Simulation summary

Within r2SCAN ΔSCF on r2SCAN+rVV10 geometries, an F atom (bonded to Hf of the surface) of reacted hexafluorobutadiene (split into C4F5 (on Hf and O) and F (on Hf)) on surface-fluorinated monoclinic HfO2(001) bearing 7.6 bridging fluorine atoms per square nanometer (areal coverage of 0.95 per square nanometer) (remark: its lab check passed, but had no case like this; one of several forms of this termination; the surface is metastable, as it has a lower form; other products may be lower) is found to have a F 1s BE (vs. E_vac of the adsorbate-free surface, one-point calibration to experiment) of 689.78 eV.